Formula	Space group	System	Theory	Average volume per atom [Å3/atom]
KLaHfBiO6	F-43m	-	MACE-MPA-0 (machine-learned potential)	15.2
TiGe (titanium germanide)	No. 194	-	DFT-PBE	21.7
intermetallic Fe<sub>2</sub>Ni	No. 164	-2.4% biaxial strain in the (0001) plane	DFT-PBE	11.1
PdPt<sub>2</sub>NiSi<sub>4</sub> (palladium platinum nickel silicide)	No. 6	-	PET-MAD-S 1.6 (machine-learned potential)	14.3
ordered CdS<sub>0.5</sub>Se<sub>0.5</sub>	No. 31	-	DFT (r2SCAN)	27.1
Pd<sub>3</sub>PtSiGe<sub>3</sub>	No. 6	-	DFT-PBE	16.3
intermetallic CoZn	No. 187	+2.25% biaxial strain in the (0001) plane	DFT-PBE	12.6
KNbH3	Pm-3m	-2% biaxial strain in the (111) plane	DFT-PBE	12.3